Within hybrid DFT (HSE06), Na2CuBi in Cmcm is found to have a computed lowest direct band-gap energy E_dir of 1.037 eV and a hole effective mass mh* harmonically averaged over directions of 0.373 m_e.
WRu2Ni in P4/mmm (+1% uniaxial strain along [001]) was studied in PBEsol+DMFT, where its computed band gap equals 0.0 eV.
cubic antiperovskite manganese copper nitride was studied in DFT (PBEsol) (remark: not the ground state; without LO-TO splitting), where its highest Γ-point phonon frequency equals 670 cm⁻¹.
HfTiCN in I4_1md was studied in PBEsol+DMFT, where its computed band gap equals 0.0 eV.